Computed values

Formula & Symmetry & Method & Modulus of rigidity (G) [GPa] & Young's modulus E [GPa] \\
\hline
cubic TiFeCoSi & F-43m & DFT (r2SCAN) & 128 & 319 \\